## calcium indium sulfide CaIn$_2$S$_4$ [Cmcm]
HSE06 results
calculated lowest direct bandgap: 1.88 eV
calculated band-gap energy (incl. SOC): 1.69 eV
measured: CaIn2S4 (Fd-3m): band gap 1.98 eV, optical gap 2.03 eV (powder, direct, hydrothermal microspheres, UV-Vis DRS Tauc plot)

## C$_{10}$H$_{10}$Br$_4$MnN$_2$ [C2/c]
r2SCAN+rVV10 results
incompressibility: 24 GPa

## VCrAs4 [Cm]
r2SCAN results
distance between nearest arsenic atoms: 2.44 Å
minimum chromium–arsenic bond distance d$_{min}$: 2.49 Å
minimum vanadium–arsenic bond distance d$_{min}$: 2.53 Å

## calcium hafnium phosphide CaHf$_2$P$_3$ [P-3m1]
r2SCAN results
optical reflectivity R at 450 nm: 39 %
optical reflectivity R at 550 nm: 32 %
optical reflectivity R at 633 nm: 25 %
optical reflectivity R at 650 nm: 25 %

## Sc(OH)Br2·5H2O [P-1]
r2SCAN+rVV10 results
effective mass of electrons at an angle of 19° to [01−1]: 1.9 m_0
effective mass of electrons at an angle of 23° to [111]: 2.7 m_0
effective mass of electrons at an angle of 19° to [1−10]: 3.0 m_0

## CaAg$_2$Al$_2$ intermetallic [I4/mmm]
r2SCAN results
lightness (L*): 86
CIELAB a*: -5
CIELAB b* (+ yellow, − blue): 11
metric chroma C*$_{ab}$: 12

## Al$_2$ZnAu$_2$CuSc$_2$ [P-4m2]
r2SCAN results
hyperbolic spectral bandwidth Δ(ħω): 0.00 eV
absorptive part ε$_2$ of the interband dielectric function averaged from 800 to 2500 nm: 25

## Sn$_6$SiO$_8$ [F-43m]
r2SCAN results
bandgap pressure coefficient α$_P$: -120 meV/GPa
calculated change in band gap per unit volumetric strain: 5.11 eV
calculated volume deformation potential of the minimum direct band gap: 4.90 eV
bulk modulus B: 42.5 GPa

## potassium lithium zirconium oxide K$_2$Li$_{14}$Zr$_3$O$_{14}$ [Immm]
r2SCAN results
K/μ: 1.67
speed of sound (longitudinal): 7.11 km/s
shear wave velocity: 4.10 km/s
Debye sound velocity v$_D$: 4.56 km/s
characteristic Debye temperature Θ: 617 K
κ$_{ph}$,min: 1.8 W m-1 K-1

## Ti$_5$In intermetallic [Cmmm]
r2SCAN results
density of electronic states at ε$_F$: 0.78 per eV per atom

## yttrium nickel boride YNi$_3$B [Imma]
r2SCAN results
Y 4d partial density of states at the Fermi level per eV per Y atom: 0.50
Ni 3d partial density of states at the Fermi level per eV per Ni atom: 0.44
B 2p partial density of states at the Fermi level per eV per B atom: 0.33

## LaPd$_{10}$Pt$_2$ intermetallic [Fmmm]
r2SCAN results
average volume of lanthanum atoms by Bader partitioning: 20.1 Å^3
average volume of palladium atoms by Bader partitioning: 16.3 Å^3
average volume of platinum atoms by Bader partitioning: 17.0 Å^3

## Zr2Ga3Al3 [Pmmm]
r2SCAN results
mean atoms-in-molecules (AIM) charge on Zr: 1.06 e
mean atoms-in-molecules (AIM) charge on Ga: -0.85 e
mean atoms-in-molecules (AIM) charge on Al: 0.15 e

## K$_3$PuO$_4$(OH)$_2$·2H$_2$O [P2$_1$/c]
r2SCAN results
Pu magnetic moment: 1.00 μ_B

## yttrium platinum silicide Y$_3$Pt$_4$Si$_2$ [C2/m]
r2SCAN results
minimum platinum–silicon bond distance d$_{min}$: 2.39 Å
minimum yttrium–platinum bond distance d$_{min}$: 2.90 Å

## potassium silver zinc fluoride K$_4$AgZn$_3$F$_{12}$ [Im-3m]
r2SCAN shifted to the HSE06 gap results
long-wavelength index of refraction: 1.64
electronic part of the relative permittivity (ε$_{el}$): 2.68
n at 589 nm: 1.99
direct absorption onset at α = 1 μm⁻¹: 2.00 eV
calculated absorption onset energy minus bandgap: 0.11 eV
direct absorption onset at α = 10 μm⁻¹: 2.52 eV

## La$_8$P$_3$Se$_5$ [R-3m]
r2SCAN+rVV10 results
incompressibility: 76 GPa

## CrMgON [P4/mmm]
r2SCAN results
ε″ (interband, 0.5 eV): 3.6
ε″ (interband, 0.75 eV): 2.1
ε″ (interband, 1 eV): 1.8
ε″ (interband, 1.25 eV): 2.3
ε″ (interband, 1.5 eV): 1.8
ε″ (interband, 2 eV): 2.1

## Cs$_2$Mg(SCN)$_4$·2H$_2$O [C2/c]
r2SCAN+rVV10 results
occupation n_5p per Cs atom: 6.0
Cs 5p-band center vs. VBM (occupied states): -7.10 eV
occupation n_2p per C atom: 2.1
C 2p-band center vs. VBM (occupied states): -3.96 eV
occupation n_2p per O atom: 5.1
O 2p-band center vs. VBM (occupied states): -5.40 eV

## aluminum tantalum oxide AlTaO$_4$ [Pnc2]
r2SCAN results
cohesive energy with SOC: 6.91 eV per atom

## titanium tantalum carbide TiTa$_5$C$_6$ [C2/m]
r2SCAN results
hyperbolic spectral bandwidth Δ(ħω): 0.00 eV
absorptive part ε$_2$ of the interband dielectric function averaged from 800 to 2500 nm: 11

## Pb$_2$HF$_{10}$P [P-1]
r2SCAN+rVV10 results
bandgap pressure coefficient α$_P$: 0.9 meV/GPa
calculated change in band gap per unit volumetric strain: -0.04 eV
calculated volume deformation potential of the minimum direct band gap: -0.04 eV
bulk modulus B: 42.9 GPa

## calcium ruthenium oxide CaRuO$_3$ [P6$_3$22]
r2SCAN results
largest magnetic moment from the spin density integrated over an atomic sphere: 0.69 μ_B
altermagnetic stabilisation energy, min E$_{other}$ − min E$_{AM}$: -86 meV per magnetic atom

## CoSiB$_2$O$_6$ [R-3]
r2SCAN+U results
bandgap pressure coefficient α$_P$: -2.3 meV/GPa
calculated change in band gap per unit volumetric strain: 0.43 eV
calculated volume deformation potential of the minimum direct band gap: 0.27 eV
logarithmic derivative of the magnetic moment with respect to volume: -0.01
bulk modulus B: 188 GPa